Calculated properties

r²SCAN + spin-orbit coupling gives K3LaBi2O6 (potassium lanthanum bismuth oxide) [P-3m1, no. 164] a spin-splitting energy ΔE (VB) of 0.00 meV, a valence-band spin-splitting strength αv of 0.00 eV Å, a spin splitting ΔCB of 0.00 meV and a SOC-induced spin-splitting parameter α (conduction band) of 0.00 eV Å.
r²SCAN + spin-orbit coupling predicts that Ac2SrH4S2 [I4/mmm, no. 139] has a spin-splitting energy ΔE (VB) of 0.00 meV, a valence-band spin-splitting strength αv of 0.00 eV Å, a spin splitting ΔCB of 0.00 meV and a SOC-induced spin-splitting parameter α (conduction band) of 0.00 eV Å.
r²SCAN + spin-orbit coupling predicts that Nb2CuSrO6F [I-4m2, no. 119] has a spin-splitting energy ΔE (VB) of 68 meV and a spin splitting ΔCB of 0.00 meV.
r²SCAN + spin-orbit coupling gives scheelite-type MoRaO4 a spin-splitting energy ΔE (VB) of 0.00 meV, a valence-band spin-splitting strength αv of 0.00 eV Å, a spin splitting ΔCB of 0.00 meV and a SOC-induced spin-splitting parameter α (conduction band) of 0.00 eV Å.
r²SCAN + spin-orbit coupling predicts that calcium oxalate [Pmna, no. 53] has a spin-splitting energy ΔE (VB) of 0.00 meV, a valence-band spin-splitting strength αv of 0.00 eV Å, a spin splitting ΔCB of 0.00 meV and a SOC-induced spin-splitting parameter α (conduction band) of 0.00 eV Å.
r²SCAN + spin-orbit coupling predicts that paraelectric hexagonal GaYO3 has a spin-splitting energy ΔE (VB) of 0.00 meV, a valence-band spin-splitting strength αv of 0.00 eV Å, a spin splitting ΔCB of 0.00 meV and a SOC-induced spin-splitting parameter α (conduction band) of 0.00 eV Å.
r²SCAN + spin-orbit coupling predicts that C14H8N2S2 [P21/c, no. 14] has a spin-splitting energy ΔE (VB) of 0.00 meV, a valence-band spin-splitting strength αv of 0.00 eV Å, a spin splitting ΔCB of 0.00 meV and a SOC-induced spin-splitting parameter α (conduction band) of 0.00 eV Å.
r²SCAN + spin-orbit coupling predicts that CaSn2S4 (calcium tin sulfide) [Ama2, no. 40] has a spin-splitting energy ΔE (VB) of 3 meV, a valence-band spin-splitting strength αv of 0.12 eV Å, a spin splitting ΔCB of 0.00 meV and a SOC-induced spin-splitting parameter α (conduction band) of 0.06 eV Å.
r²SCAN + spin-orbit coupling gives InSeS [P21/c, no. 14] a spin-splitting energy ΔE (VB) of 0.00 meV, a valence-band spin-splitting strength αv of 0.00 eV Å, a spin splitting ΔCB of 0.00 meV and a SOC-induced spin-splitting parameter α (conduction band) of 0.00 eV Å.
r²SCAN + spin-orbit coupling predicts that lanthanum yttrium oxide [P21/m, no. 11] has a spin-splitting energy ΔE (VB) of 0.00 meV, a valence-band spin-splitting strength αv of 0.00 eV Å, a spin splitting ΔCB of 0.00 meV and a SOC-induced spin-splitting parameter α (conduction band) of 0.00 eV Å.
r²SCAN + spin-orbit coupling gives Mg3Si6P8 [P4332] a spin-splitting energy ΔE (VB) of 5 meV and a spin splitting ΔCB of 2 meV.
r²SCAN + spin-orbit coupling predicts that Rb5SrNbP4 (rubidium strontium niobium phosphide) [Cc, no. 9] has a spin-splitting energy ΔE (VB) of 0.00 meV and a spin splitting ΔCB of 3 meV.
r²SCAN + spin-orbit coupling gives Na2IrH7 (sodium iridium hydride) [C2/c, no. 15] a spin-splitting energy ΔE (VB) of 0.00 meV, a valence-band spin-splitting strength αv of 0.00 eV Å, a spin splitting ΔCB of 0.00 meV and a SOC-induced spin-splitting parameter α (conduction band) of 0.00 eV Å.
r²SCAN + spin-orbit coupling gives Lu3Y5O12 (lutetium yttrium oxide) [P1, no. 1] a spin-splitting energy ΔE (VB) of 42 meV, a valence-band spin-splitting strength αv of 0.19 eV Å and a spin splitting ΔCB of 0.00 meV.
r²SCAN + spin-orbit coupling gives PbMgO3 (lead magnesium oxide) [R3c, no. 161] a spin-splitting energy ΔE (VB) of 19 meV and a spin splitting ΔCB of 0.00 meV.
r²SCAN + spin-orbit coupling gives Ba2SrU3N8 (barium strontium uranium nitride) [R3m, no. 160] a spin-splitting energy ΔE (VB) of 9 meV and a spin splitting ΔCB of 0.00 meV.